DFT results

HSE06 + Boltzmann transport with a constant mean free path run on LaOs4As12 (Im-3), r2SCAN structure (remark: not checked against measurements) finished: [ρ(B) − ρ(0)]/ρ(0) (orbital, B ⊥ J, mean of three axes, Bλ = 100 T nm) = 1.6 %, [ρ(B) − ρ(0)]/ρ(0) (orbital, B ⊥ J, mean of three axes, Bλ = 1000 T nm) = 33 %, longitudinal orbital magnetoresistance Δρ/ρ at Bℓ = 100 T nm, averaged over three axes = 0.70 %, longitudinal orbital magnetoresistance Δρ/ρ at Bℓ = 1000 T nm, averaged over three axes = 12 %
LAK + Boltzmann transport with a constant mean free path run on orthorhombic HfSb (Cmcm), structure optimized with r2SCAN, axes chosen so that c > b > a (remark: not checked against measurements) finished: [ρ(B) − ρ(0)]/ρ(0) (orbital, B ⊥ J, mean of three axes, Bλ = 100 T nm) = 1.2 %, [ρ(B) − ρ(0)]/ρ(0) (orbital, B ⊥ J, mean of three axes, Bλ = 1000 T nm) = 36 %, longitudinal orbital magnetoresistance Δρ/ρ at Bℓ = 100 T nm, averaged over three axes = 0.37 %, longitudinal orbital magnetoresistance Δρ/ρ at Bℓ = 1000 T nm, averaged over three axes = 9.0 %
PBEsol + Boltzmann transport with a constant mean free path run on ThCr2Si2-type BaRu2As2 (I4/mmm), r2SCAN structure (remark: not checked against measurements) finished: [ρ(B) − ρ(0)]/ρ(0) (orbital, B ⊥ J, mean of three axes, Bλ = 100 T nm) = 0.43 %, [ρ(B) − ρ(0)]/ρ(0) (orbital, B ⊥ J, mean of three axes, Bλ = 1000 T nm) = 23 %, longitudinal orbital magnetoresistance Δρ/ρ at Bℓ = 100 T nm, averaged over three axes = 0.15 %, longitudinal orbital magnetoresistance Δρ/ρ at Bℓ = 1000 T nm, averaged over three axes = 5.1 %
PBEsol + Boltzmann transport with a constant mean free path run on orthorhombic ScPtP (Pnma), relaxed using the r2SCAN functional, b the shortest axis and c the longest (remark: not checked against measurements) finished: [ρ(B) − ρ(0)]/ρ(0) (orbital, B ⊥ J, mean of three axes, Bλ = 100 T nm) = 4.1 %, [ρ(B) − ρ(0)]/ρ(0) (orbital, B ⊥ J, mean of three axes, Bλ = 1000 T nm) = 200 %, longitudinal orbital magnetoresistance Δρ/ρ at Bℓ = 100 T nm, averaged over three axes = 1.2 %, longitudinal orbital magnetoresistance Δρ/ρ at Bℓ = 1000 T nm, averaged over three axes = 26 %
r²SCAN+SOC + Boltzmann transport with a constant mean free path run on monoclinic La₄C₅Cl₂ (C2/m), r2SCAN-optimized geometry with lattice parameters b < c < a (remark: not checked against measurements) finished: [ρ(B) − ρ(0)]/ρ(0) (orbital, B ⊥ J, mean of three axes, Bλ = 100 T nm) = 5.7 %, [ρ(B) − ρ(0)]/ρ(0) (orbital, B ⊥ J, mean of three axes, Bλ = 1000 T nm) = 100 %, longitudinal orbital magnetoresistance Δρ/ρ at Bℓ = 100 T nm, averaged over three axes = 2.8 %, longitudinal orbital magnetoresistance Δρ/ρ at Bℓ = 1000 T nm, averaged over three axes = 38 %
PBEsol + Boltzmann transport with a constant mean free path run on C11b Ti₂Pd, crystal structure from r2SCAN (remark: not checked against measurements) finished: [ρ(B) − ρ(0)]/ρ(0) (orbital, B ⊥ J, mean of three axes, Bλ = 100 T nm) = 0.51 %, [ρ(B) − ρ(0)]/ρ(0) (orbital, B ⊥ J, mean of three axes, Bλ = 1000 T nm) = 19 %, longitudinal orbital magnetoresistance Δρ/ρ at Bℓ = 100 T nm, averaged over three axes = 0.32 %, longitudinal orbital magnetoresistance Δρ/ρ at Bℓ = 1000 T nm, averaged over three axes = 12 %
r²SCAN+SOC + Boltzmann transport with a constant mean free path run on Nb7P4 (C2/m), r2SCAN structure, axes b < c < a (remark: not checked against measurements) finished: [ρ(B) − ρ(0)]/ρ(0) (orbital, B ⊥ J, mean of three axes, Bλ = 100 T nm) = 5.1 %, [ρ(B) − ρ(0)]/ρ(0) (orbital, B ⊥ J, mean of three axes, Bλ = 1000 T nm) = 96 %, longitudinal orbital magnetoresistance Δρ/ρ at Bℓ = 100 T nm, averaged over three axes = 3.0 %, longitudinal orbital magnetoresistance Δρ/ρ at Bℓ = 1000 T nm, averaged over three axes = 44 %
r²SCAN + Boltzmann transport with a constant mean free path run on hexagonal PbTa₃S₆ (P6₃/mcm), crystal structure from r2SCAN (remark: not checked against measurements) finished: [ρ(B) − ρ(0)]/ρ(0) (orbital, B ⊥ J, mean of three axes, Bλ = 100 T nm) = 1.5 %, [ρ(B) − ρ(0)]/ρ(0) (orbital, B ⊥ J, mean of three axes, Bλ = 1000 T nm) = 36 %, longitudinal orbital magnetoresistance Δρ/ρ at Bℓ = 100 T nm, averaged over three axes = 0.090 %, longitudinal orbital magnetoresistance Δρ/ρ at Bℓ = 1000 T nm, averaged over three axes = 0.56 %
HSE06 + Boltzmann transport with a constant mean free path run on orthorhombic BiReO₄ (Cmcm), r2SCAN-optimized geometry with lattice parameters a < c < b (remark: not checked against measurements) finished: [ρ(B) − ρ(0)]/ρ(0) (orbital, B ⊥ J, mean of three axes, Bλ = 100 T nm) = 0.68 %, [ρ(B) − ρ(0)]/ρ(0) (orbital, B ⊥ J, mean of three axes, Bλ = 1000 T nm) = 26 %, longitudinal orbital magnetoresistance Δρ/ρ at Bℓ = 100 T nm, averaged over three axes = 0.66 %, longitudinal orbital magnetoresistance Δρ/ρ at Bℓ = 1000 T nm, averaged over three axes = 11 %
r²SCAN + Boltzmann transport with a constant mean free path run on Ti3SiC2 (P63/mmc), r2SCAN structure (remark: not checked against measurements) finished: [ρ(B) − ρ(0)]/ρ(0) (orbital, B ⊥ J, mean of three axes, Bλ = 100 T nm) = 0.99 %, [ρ(B) − ρ(0)]/ρ(0) (orbital, B ⊥ J, mean of three axes, Bλ = 1000 T nm) = 19 %, longitudinal orbital magnetoresistance Δρ/ρ at Bℓ = 100 T nm, averaged over three axes = 0.35 %, longitudinal orbital magnetoresistance Δρ/ρ at Bℓ = 1000 T nm, averaged over three axes = 5.2 %
HSE06 + Boltzmann transport with a constant mean free path run on tetragonal LaMgSi₂ (I4₁/amd), crystal structure from r2SCAN (remark: not checked against measurements) finished: [ρ(B) − ρ(0)]/ρ(0) (orbital, B ⊥ J, mean of three axes, Bλ = 100 T nm) = 3.5 %, [ρ(B) − ρ(0)]/ρ(0) (orbital, B ⊥ J, mean of three axes, Bλ = 1000 T nm) = 68 %, longitudinal orbital magnetoresistance Δρ/ρ at Bℓ = 100 T nm, averaged over three axes = 1.3 %, longitudinal orbital magnetoresistance Δρ/ρ at Bℓ = 1000 T nm, averaged over three axes = 15 %
HSE06 + Boltzmann transport with a constant mean free path run on orthorhombic TiRuSi (Ima2), DFT-r2SCAN optimised structure, c0 < a0 < b0 (remark: not checked against measurements) finished: [ρ(B) − ρ(0)]/ρ(0) (orbital, B ⊥ J, mean of three axes, Bλ = 100 T nm) = 1.7 %, [ρ(B) − ρ(0)]/ρ(0) (orbital, B ⊥ J, mean of three axes, Bλ = 1000 T nm) = 42 %, longitudinal orbital magnetoresistance Δρ/ρ at Bℓ = 100 T nm, averaged over three axes = 0.50 %, longitudinal orbital magnetoresistance Δρ/ρ at Bℓ = 1000 T nm, averaged over three axes = 9.2 %